An N atom (bonded to 1 N at 1.43 Å and 2 Si at 1.72 to 1.74 Å; 3.5 Å from the defect's centre; 3.0 Å into the amorphous Si3N4 from the interface) at interstitial O (charge 0; 0.5 Å into the amorphous Si3N4 from the interface) in a stack of SiO2-on-Si3N4 structure was studied in HSE06 ΔSCF (remark: atoms' shifts narrowly missed their lab check; one small model of the interface), where its N 1s core-electron binding energy shift (ΔCEBE), zeroed at the interior average of the amorphous Si3N4 film without the defect equals 1.05 eV. Within r²SCAN+rVV10, GaN(10-10) with NH2 singly capping each uppermost Ga and H singly capping each uppermost N, 6.1 NH2 per nm² of which are substituted by Br (0.99 nm^2 surface supercell) is found to have a mean Bader charge before modification of surface Ga bonded to 1 Br of the added atoms of 1.69 e, a post-modification mean Bader charge of surface Ga bound to 1 added Br of 1.61 e, a ⟨d(Ga–N)⟩ of the intact back bonds before modification for surface Ga bonded to 1 of the added Br atoms of 1.954 angstrom and an average backbond length to N after the modification for surface Ga bound to 1 of the added Br (intact backbonds only) of 1.947 angstrom. Within HSE06, a F dopant on a C site complexed with a Mg dopant on a Si site in 4H-silicon carbide (4H phase, S = 1/2 center at the C h site and Si k site, net charge 0 e, local symmetry close to C1) (remark: this charge is never the stable one) is found to have a sum of C atomic spin populations of 0.23 electrons, a sum of F atomic spin populations of 0.11 electrons, a sum of Mg atomic spin populations of 0.03 electrons and a sum of Si atomic spin populations of 0.63 electrons. A C atom (bonded to 2 C and Si) of intact adsorbed SiPh(OMe)3 on clean Cu(111) (surface concentration Γ = 0.67 nm⁻²) was studied in r²SCAN ΔSCF on r²SCAN+rVV10 geometries (remark: not checked against measurements), where its core-level C 1s binding-energy shift (relative to C bonded to 2 C and Si in gaseous SiPh(OMe)3, after adding the adsorbate-free surface's work function) equals -0.57 eV, its initial-state part of the C 1s shift (relative to C bonded to 2 C and Si in gaseous SiPh(OMe)3, after adding the adsorbate-free surface's work function) equals 1.96 eV and its final-state (screening) part of the C 1s shift (relative to C bonded to 2 C and Si in gaseous SiPh(OMe)3, after adding the adsorbate-free surface's work function) equals -2.53 eV. A Hg dopant on a Mg site in magnesium oxide [Fm-3m, cubic] (q = 0) was studied in r²SCAN, where its 6-atom average of the O net atomic charge (Bader) at 2.3 Å from the defect center equals -1.54 e, its 9-atom average of the Mg net atomic charge (Bader) at 3.0 Å from the defect center equals 1.67 e and its 6-atom average of the Mg net atomic charge (Bader) at 4.3 Å from the defect center equals 1.66 e. Within ωB97M-V/C-PCM//B3LYP-D4, the B-O bond of B(OH)F-OSi(OH)3 (model cluster of borosilicate glass) cleaved in water by two HF units (3 additional explicit water molecules, 1 M preassociated etchant, alternative associative pathway, not the lowest path found) (remark: this method missed its lab check) is found to have a ΔG‡ at 25 °C (maximum rise in G from the reactants or any prior minimum) of 56.7 kJ/mol. a 6-layer stack of BN in Ab Bc Ca Bc Ca Bc stacking (sites labeled bottom to top, uppercase for anions and lowercase for cations) was studied in rev-vdW-DF2 (remark: not checked against measurements), where its a (fixed at the monolayer value) equals 2.509 angstrom, its electrostatic potential step Δφ across the slab (vacuum above minus below) equals 141.1 mV and its 2D sheet polarization normal to the plane (positive toward the top) equals 1.249 pC/m. thermal ALD of CuAl2 on Al/Cu-terminated θ-CuAl2(101) from [Cu(iPr-amd)]2, then AlI3, then H2 (doses: 10 Pa for 2 s then 100 Pa for 10 s then 100 Pa for 10 s, with 5 s purges, iPr-amd: N,N'-diisopropylacetamidinate) was studied in a mean-field microkinetic model on optB88-vdW//rev-vdW-DF2 (worse than guessing on published processes) (remark: this model missed its lab check; growth from the precursor alone may be false; the precursor already loosens a ligand as it lands; the model has no sink for the precursor's carbon, so any that stays limits growth; saturation is unsure, as dense layers rebuild the surface; no growth of CuAl2; that may be false, as this functional puts deposition too far uphill), where its net growth per cycle (GPC) of Al at 300 °C equals 0.00 atoms/nm² and its net growth per cycle (GPC) of Cu at 300 °C equals 0.064 atoms/nm². An O atom (bonded to 4 In; 2.71 Å from the defect) at an O vacancy (charge +2; the missing O was bonded to 3 In; nearest metals In at 2.4 Å, In at 2.5 Å, Zn at 2.8 Å, In at 3.2 Å and In at 3.4 Å) in amorphous oxide of In and Zn in the atomic ratio 2:1 was studied in r²SCAN (remark: not checked against measurements; a learned potential made the glass; without the cell's charged background, about 0.2 eV higher per unit of positive charge; with the core hole its sign may differ), where its initial-state oxygen 1s core-electron binding energy minus its mean value in the film without defects equals 0.62 eV and its initial-state O 1s core-level shift (CLS) from the same atom's binding energy in the pristine structure equals 0.29 eV. Within PBEsol ΔSCF on r²SCAN+rVV10 geometries, a C atom (in C2H6NZr; bonded to 3 H and N; one of 2 alike) of the adsorbed product of the step O-H* + (O)2Zr(NMe2)2* → (O)3Zr(NMe2)* + HNMe2 (earlier: Zr(NMe2)4 binds at O-H and loses NMe2 as HNMe2, then the grafted group loses NMe2 as HNMe2 to another O-H) on hydroxylated m-ZrO2(-111) at a bridging OH coverage of 4.5 nm⁻² (surface concentration Γ = 0.75 nm⁻²) (remark: not checked against measurements; the product may have lower forms) is found to have a core-electron binding-energy shift, C 1s, relative to C bonded to 3 H and N in Zr(NMe2)4 gas, averaged over 8 such sites of -0.84 eV. HF attack on a Si(OH)2F-OSiH3 cluster representing SiO2 with Si–O bond rupture in aqueous medium (extra explicit waters: 6, etchant: 1 M, mechanism: associative) was studied in ωB97M-V/C-PCM//B3LYP-D4 (remark: this method missed its lab check), where its ΔG‡ at 25 °C (maximum rise in G from the reactants or any prior minimum) equals 45.6 kJ/mol and its log10(k_Eyring/s⁻¹) per bond at 25 °C with 1 mol/L etchant equals 4.8. The etch step (*Ge)GeH2(OH) + H2O(g) → *GeH + GeH2(OH)2(g) (H2O breaking the last Ge-Ge back bond) on H-terminated Ge(111) (one H per surface Ge atom) (supercell cross-section 1.25 nm²) was studied in transition-state theory on r²SCAN+rVV10 (remark: this method missed its lab check on barriers), where its log10 reaction rate (s⁻¹ per free site, from gas, 1 Torr, 25 °C) equals -19.0, its log10 reaction rate (s⁻¹ per free site, from gas, 1 Torr, 250 °C) equals -9.9, its log10 reaction rate (s⁻¹ per free site, from gas, 1 Torr, 600 °C) equals -4.9, its log10 k (k in s⁻¹, reaction from the adsorbed state, 25 °C) equals -14.9, its log10 k (k in s⁻¹, reaction from the adsorbed state, 250 °C) equals -3.7 and its log10 k (k in s⁻¹, reaction from the adsorbed state, 600 °C) equals 2.2. Si self-diffusion in bulk diamond-cubic Si (charge 0) was studied in HSE06 (remark: not checked against measurements), where its Si self-interstitial formation energy equals 4.18 eV. Within r²SCAN+rVV10, Zn/W co-doped rocksalt GaN with 12.5% Zn and 4.17% W on the cation sites (fully relaxed Ga40Zn6W2N48 supercell, one special quasi-random structure) is found to have a mean qB(Ga) of 1.75 e, a mean qB(Zn) of 1.22 e, a mean qB(W) of 2.61 e and a mean qB(N) of -1.72 e. Ti hopping between interstitial positions in cubic yttrium oxide (path: the lowest for long-range travel, charge +2) was studied in HSE06 (remark: the supercell may bias an open shell's anisotropy; not checked against measurements), where its lowest eigenvalue of the saddle-point elastic dipole tensor relative to the orientation-averaged ground state (positive for lattice expansion) equals -5.9 eV, its ΔP2 (ΔP1 ≤ ΔP2 ≤ ΔP3), principal values of the saddle-point elastic dipole minus the orientation-averaged ground-state dipole, positive = expansive equals 6.3 eV and its largest eigenvalue of ΔPij = Pij(saddle) − ⟨Pij(ground state)⟩ averaged over orientations (positive for lattice expansion) equals 10.3 eV. Within r²SCAN+rVV10, the band of the O-H stretch of OH bonded to Hf and Si (one mode per cell) at the reacting site after the step Hf-O-H* + Ti(OMe)4 → Hf-O-Ti(OMe)3* + MeOH (earlier: HfCl4 binds at O-H and loses Cl as HCl, then H2O replaces the grafted group's Cl with OH, releasing HCl (three times)) on α-cristobalite SiO2(101) slab bearing 4.9 single silanols (≡Si-OH) per square nanometer of surface (supercell cross-section 1.6 nm²) (remark: not checked against measurements; the product may have lower forms) is found to have an IR intensity per cell from the dynamic dipole normal to the surface of 0.7 km/mol. an As vacancy near the interface of Al2O3 on Ga-terminated GaAs(001) (1.7 Å into the GaAs from interface 1, the upper cation-terminated (001) face of GaAs against Al2O3) was studied in r²SCAN (remark: one site in one model; one charge is only metastable; the defect moves or rebonds away from this site; includes a wider rearrangement of the stack; the same calculation in HSE06 missed its lab check), where its -1/-2 trap level above the GaAs valence band edge equals 1.60 eV and its -1/-3 trap level above the GaAs valence band edge equals 1.04 eV. A random distribution of Zr on the Ta sublattice of tantalum [Im-3m, cubic] (N_defects/N_sites = 12.0/100) was studied in LDA on PBEsol geometries, where its electronic density of states at the Fermi energy, N(EF) equals 1.4 states/(eV atom). A Li dopant on a Zn site complexed with a Li dopant on a Zn site in sphalerite zinc selenide (charge 0, Cs symmetry, atom: the defect's Li with the longer distance to its nearest Se, with 3 Se as neighbours) was studied in r²SCAN, where its single-atom spring constant k_max along the stiffest direction with all other atoms clamped equals 4.43 eV/Å², its on-site IFC (intermediate axis, other atoms fixed) equals 3.98 eV/Å² and its self-force constant along the softest principal axis with the rest of the lattice frozen equals 0.95 eV/Å². Within r²SCAN+rVV10, polar orthorhombic (Pca21) ZrO2 with Y on 6.25% of the cation sites and V on 6.25% of the cation sites (fully relaxed Zr28Y2V2O64 supercell, one special quasi-random structure) (remark: not checked against measurements; uncertain, as one strain is very soft) is found to have a bulk modulus (Voigt–Reuss–Hill average) of 176 GPa and an isotropic aggregate shear modulus, (GV + GR)/2 of 78 GPa. Ir(acac)3 adsorbed on Ir(111) precovered with 3.1 C2H5 per nm² (1.61 nm² cell, acac: acetylacetonate) was studied in optB88-vdW//rev-vdW-DF2 (remark: the same calculation in rev-vdW-DF2 missed its lab check on clean surfaces), where its adsorbate binding energy (negative = attractive) equals -1.55 eV and its change in E_ads with respect to the pristine surface (positive = less strongly bound) equals 0.67 eV. Within r²SCAN+rVV10, initially bare Rh(100), after adsorbing 7.0 S per nm² (1.15 nm² cell) (remark: from a provisional projection; its electronic state is in doubt; r2SCAN+rVV10's magnetism here may be an artefact) is found to have a mean ICOHP for S-Rh pairs where the added S binds to 4 Rh of -2.78 eV and an average S–Rh ICOBI of added S atoms coordinated to 4 Rh of 0.44. A surface Hf atom (bonded to 6 O; 1.7 Å below the adsorbate-free surface's top heavy atom) beside adsorbed atomic O on aminated (001) surface of monoclinic HfO2 with 3.8 bridging NH2 and 3.8 bridging OH groups per nm² (surface concentration Γ = 0.95 nm⁻²) was studied in PBEsol ΔSCF on r²SCAN+rVV10 geometries (remark: its lab check passed, but had no case like this; the surface is metastable, as it has a lower form; its calibration, in a metal, may not carry over; at best metastable, as a reacted form is lower; a bond of the surface opens; less sure for a transition metal in a compound), where its Hf 4f7/2 core-level binding energy (CLBE, from the surface's pre-adsorption vacuum level, aligned to one measured peak) equals 20.50 eV. Within PBEsol on HSE06 geometries, Mg on C's site next to a vacancy of C in C [Fd-3m] (charge -3, spin 1/2, about Ci symmetry, nucleus: C with 4 C at 1.53 to 1.55 Å, 2.43 Å from the atom with the most spin, mean of 2 alike) (remark: not a gapped ground state in this method) is found to have an isotropic HFCC for ¹³C of 9.06 MHz, a b(¹³C) (where A∥ = a + 2b) of 1.32 MHz and an atomic spin population (Voronoi partitioning) of 0.010 electrons. The band of the antisymmetric C-H stretch of CH3 bonded to Al (2 modes per cell) at the reacting site after the step AlMe2(OiPr) → AlMe(OiPr)* + Me* on clean Mo(110) (supercell cross-section 1.1 nm²) was studied in rev-vdW-DF2 (remark: such values missed their lab check in r2SCAN+rVV10; the product may have lower forms), where its harmonic band position averaged over modes with intensities as weights equals 3006 cm^-1. the reaction Ni(CH3CH(CH3)NC(CH3)NC(CH3)CH3)(iPr-amd)* → Ni(iPr-amd)* + CH3CH(CH3)NC(CH3)NC(CH3)CH3* on Al-terminated Ni2Al3(10-11) (iPr-amd: N,N'-diisopropylacetamidinate) was studied in r²SCAN+rVV10//rev-vdW-DF2 (remark: this method puts whole depositions too far uphill), where its ΔE of reaction with adsorbates at infinite separation equals -1.32 eV. Within r²SCAN+rVV10, the etch step *AsH2 + *AsH → *As + AsH3(g) (AsH3 forming from AsH2 and a neighbouring AsH; once the site has reacted with 3 HF) on bare GaAs(110) (1.35 nm² cell) (remark: the reference surface relaxed to a lower form; the saddle covers only a later part of the step; charges from the smooth valence density) is found to have an AIM atomic charge of the reacting Ga at the TS geometry of 0.95 e and an AIM atomic charge of the reacting H at the TS geometry of 0.02 e. Al(N(CH3)2)2(dmap) adsorbed on Al-terminated NiAl(100) (dmap: 1-dimethylamino-2-propoxide) was studied in RPBE//rev-vdW-DF2 (remark: the same calculation in rev-vdW-DF2 missed its lab check), where its adsorbate binding energy (negative = attractive) equals -1.20 eV and its energy of formation from Al(s), CH4(g), H2O(g), NH3(g) and H2(g) equals 7.71 eV. Within r²SCAN+rVV10, the band of the Hf-N stretch of NH2 bonded to Hf (one mode per cell) at the reacting site after the step N-Hf(NH2)(NMe2)2* + NH3 → N-Hf(NH2)2(NMe2)* + HNMe2 (earlier: Hf(NMe2)4 binds at N-H and loses NMe2 as HNMe2, then NH3 replaces the grafted group's NMe2 with NH2, releasing HNMe2) on (0001) face of beta-Si3N4 carrying 6.0 NH2 sites and 6.0 NH sites per nm² (supercell cross-section 1.5 nm²) (remark: such values missed their lab check in r2SCAN+rVV10; the product may have lower forms; less sure, as it couples to atoms that were held) is found to have a harmonic normal-mode frequency of 507 cm^-1. aqueous Si-O scission with HF2⁻ as the etching species (Si(OH)2F-OSiH3 cluster for SiO2) (extra explicit waters: 6, etchant: 1 M, mechanism: associative) was studied in r²SCAN-D4/SMD//B3LYP-D4 (remark: this method missed its lab check), where its ΔG‡ at 25 °C (maximum rise in G from the reactants or any prior minimum) equals 29.7 kJ/mol and its log10(k_Eyring/s⁻¹) per bond at 25 °C with 1 mol/L etchant equals 7.6. an interstitial C atom close to the interface between Al2O3 and 4H-SiC(0001) (4.0 Å past interface 2 into amorphous Al2O3 on the 4H-SiC(000-1) C face, bonds to 1 Al and 2 O when charged +2, to 5 Al when charged -4) was studied in TASK (remark: one site in one model; one charge is only metastable; the glass itself may hold the carrier; includes a wider rearrangement of the stack; not converged with the cell's size; its depth differs with its charge; the same calculation in HSE06 missed its lab check), where its thermodynamic transition level ε(0/-1) relative to the 4H-SiC valence band maximum equals 3.25 eV. Within rev-vdW-DF2 on r²SCAN+rVV10 geometries, a single Br atom with free-standing graphene containing a 21.8° tilt boundary of 5- and 7-membered rings (at its landing site) (remark: the spin state depends on the k-mesh) is found to have a total spin moment Ms of 0.90 μB.